Within PBEsol at r2SCAN's lattice, a Cl-on-C substitution paired with a C-on-Si antisite defect (ClC–CSi) in 4H-silicon carbide (4H polytype, charge +3, Cs symmetry, local vibrational mode: the 3rd highest of 4, mostly of atoms other than the defect's C, in a phonon gap) (remark: its lab check passed, but had no case like this) is found to have a harmonic vibrational wavenumber of 644 cm-1.
Within r2SCAN, a Ga atom (bonded to 4 O; to 5 O without the defect; 2.23 Å from the defect) at an O vacancy (charge +2; the missing O was bonded to 3 Ga; nearest metals Ga at 2.0 Å, Ga at 2.2 Å, Ga at 2.4 Å, Zn at 3.1 Å and Ga at 3.1 Å) in gallium zinc oxide (amorphous, 2 Ga per 1 Zn) (remark: such values missed their lab check; a learned potential made the glass) is found to have a C_Q (e²qQ/h) of ⁷¹Ga of -13.7 MHz and an EFG asymmetry parameter η of 0.09.
Within transition-state theory on r2SCAN+rVV10, MoF6 adsorbed on Cu2O(100) with bridging OH at an areal density of 5.6/nm², standing in for copper's native oxide (1.43 nm² slab cell, gas phase at 10 Pa) (remark: not checked against measurements; a structure isn't fully relaxed; an electron probably moves on adsorption; the adsorbed molecule is an ion) is found to have a log10 of the equilibrium fractional coverage by the intact molecule at 250 °C, ignoring reactions of 0.0.
Within r2SCAN+rVV10, CH4-adsorbed α-cristobalite SiO2 (101) surface, 4.9 single silanol groups/nm² (molecular adsorption, coverage 0.61 nm⁻²) is found to have a surface deformation energy of 0.02 eV, an adsorbate distortion energy of 0.00 eV, an interaction energy between the deformed adsorbate and the deformed surface of -0.19 eV, an E_ads,nl (nonlocal dispersion part of the adsorption energy) of -0.09 eV, a ΔZPE_ads of 0.03 eV and a harmonic wavenumber of the highest-frequency adsorbate mode of 3152 cm-1.
Within r2SCAN, an O atom (neighbours In at 2.22 Å (which has 4 O), In at 2.23 Å (5 O), In at 2.28 Å (5 O), In at 2.48 Å (6 O); 2.76 Å from the defect) at an O vacancy holding one H (charge 0; as H on metal; the missing O was bonded to 4 In; nearest metals In at 1.9 Å, In at 2.3 Å, Zn at 2.6 Å, In at 2.8 Å and In at 2.9 Å) in In-Ga-Zn oxide (amorphous, 10:1:1 metal atomic ratio) (remark: a learned potential made the glass; it may ionize in a larger cell; this form is never the stable one in HSE06) is found to have a local s spin magnetization inside the PAW sphere of 0.006 electrons and an on-site p spin magnetisation within the PAW radius of 0.081 electrons.
gaseous Fe(nacnac)2 (nacnac: N,N'-dimethyl-2,4-pentanediiminato) was studied in r2SCAN-D4//PBE0-D3(BJ) (remark: a ground state's spin is unsure), where its ΔE_T–Q (E_triplet − E_quintet) equals 17.4 kJ/mol and its energy of the broken-symmetry singlet relative to the quintet equals 33.4 kJ/mol.
solid Al(iPr-guan)2(NMe2) (molecular solid crystallizing in C2/c, primitive cell containing 2 formula units) was studied in r2SCAN+rVV10//rev-vdW-DF2 (remark: the same calculation in rev-vdW-DF2 missed its lab check on differences between like compounds), where its magnitude of the static lattice energy (vibrations neglected) equals 142.8 kJ/mol and its heat of sublimation at 298 K (approximated as static energy − 2RT) equals 137.8 kJ/mol.
Si–N bond cleavage in Si(CH3)2(NH2)-NHSiH3 (a cluster model of SiCN) by HF2⁻ in aqueous solution (explicit solvation by 3 further H2O, 1 mol dm⁻³ etchant, by an associative mechanism) was studied in LC-ωPBE-D3(BJ)/SMD//B3LYP-D4 (remark: this method missed its lab check; probably overstates the barrier, as another protonated group would leave first; ωB97M-V's Si-N barriers are far below those from measured etch rates), where its maximum Gibbs energy rise from the reactants or any minimum to a later transition state at 25 °C equals 74.2 kJ/mol and its log10 of the pseudo-first-order Eyring rate constant per bond in s⁻¹ at 25 °C and 1 mol/L etchant equals -0.2.
The band of the rock of NH2 bonded to Mo (one mode per cell) at the reacting site after the step N-MoF5* + NH3 → N-MoF4(NH2)* + HF (earlier: MoF6 binds at N-H and loses F as HF; one surface proton had also moved) on β-phase Si3N4 (0001) surface with areal densities of 6.0 NH2/nm² and 6.0 NH/nm² (cell covering 1.5 square nanometres) was studied in rev-vdW-DF2 (remark: not checked against measurements; the product may have lower forms), where its IR intensity per cell with the field normal to the surface equals 9.6 km/mol.
the reaction Al(CH3)3* → Al(CH3)2* + CH3* on Al-terminated θ-CuAl2(001) precovered with 8.2 Cl per nm² (1.46 nm² cell) was studied in harmonic transition-state theory on r2SCAN+rVV10//rev-vdW-DF2 (remark: the same calculation in rev-vdW-DF2 missed its lab check on clean surfaces' barriers; the surface itself rearranges; the layer rearranges into a higher form than its reference, and a lower one may exist; any barrier to entering the layer is left out; may be too fast, as any rise to the separated fragments isn't counted), where its log₁₀ of the reaction probability per gas-surface collision at 300 °C, without blocking by the layer equals -6.6.
the elementary step cyclo[CH2CH2CH2CHCH]* → cyclo[CH2CH2CHCHCH]* + H* on the Mo(110) surface was studied in rev-vdW-DF2 (remark: not checked against measurements), where its Δ_rE for separately adsorbed species equals -0.28 eV.
A Si atom (in SiH2; bonded to 2 H, and to 2 Si of the surface) of reacted SiH2I2 (split into SiH2 (on Ni and Si), I (on Ni) and I (on Si)) on bare NiSi(010), in the setting Pnma, whose b is the shortest axis (coverage 0.89 per nm²) was studied in r2SCAN+rVV10 (remark: the thin slab distorts; the surface is metastable, as it has a lower form; other products may be lower), where its smallest bond length d(Si–H) equals 1.49 Å, its largest bonded Si–H distance equals 1.58 Å, its shortest bond length Si-Si (to the surface) equals 2.38 Å, its longest bond length Si-Si (to the surface) equals 2.39 Å and its z − z(top heavy atom of the adsorbate-free surface) equals 1.6 Å.
dissociative electron ionisation of an isolated NbOF molecule giving neutral NbF, O⁺ and 2 outgoing electrons was studied in CCSD(T)//ωB97X-D3(BJ) (remark: not checked against measurements; a large triples correction), where its 0 K thermochemical threshold energy equals 21.12 eV.
Within r2SCAN with a full core hole, an O atom (neighbours Ga at 1.86 Å (which has 4 O), In at 2.08 Å (5 O), In at 2.09 Å (5 O)) in amorphous In-Ga-Zn oxide (In:Ga:Zn = 1:1:2) (defect-free, quenched sample 3, 1 eV broadening, energy scale calibrated to ZnO's measured peak) (remark: such values missed their lab check; a learned potential made the glass) is found to have an E_onset (O K-edge, σ = 0.25 Mb) of 532.33 eV, an E_centroid (O K-edge XAS, 528–548 eV) of 538.19 eV, an energy of the 1st of 2 peaks in the oxygen K-edge X-ray absorption spectrum of 533.9 eV and an O K-edge NEXAFS peak energy (2nd peak out of 2) of 536.0 eV.
Within HSE06 on r2SCAN geometries, an O atom (bonded to 4 In; 3.16 Å from the defect) at interstitial H (charge +1; as a hydroxyl; nearest metals In at 2.5 Å, In at 2.6 Å, In at 2.7 Å, In at 2.9 Å and In at 3.0 Å) in indium zinc oxide (amorphous, 5 In per 1 Zn) (remark: such values missed their lab check; a learned potential made the glass; the sign means little, as η is near 1) is found to have a ¹⁷O quadrupolar coupling constant C_Q of -3.58 MHz.
MoO2Br2 adsorbed on H/Si(100)-(2×1) at one H per dimer atom (cell footprint 1.18 nm²) was studied in transition-state theory on optB88-vdW//r2SCAN+rVV10 (remark: not checked against measurements), where its base-10 logarithm of the rate constant for desorption of the intact molecule in s⁻¹ at 150 °C equals 11.5 and its base-10 logarithm of the rate constant for desorption of the intact molecule in s⁻¹ at 250 °C equals 12.6.